First-principles data

1. Ti substituting for Si at the coincidence interface of Si-terminated CoSi2(111) with Si-terminated 3C-SiC(111), one solute atom per 1.10 nm², matched at 9:13 surface cells, rotated by 13.9°, SiC strained by 1.5% and 1.5%: r²SCAN (remark: not checked against measurements; an idealized interface, with no sites tried inside the SiC) free-surface segregation energy from a substitutional site in bulk CoSi2 (negative if bound) (solute on the CoSi2 fracture surface) -0.42 eV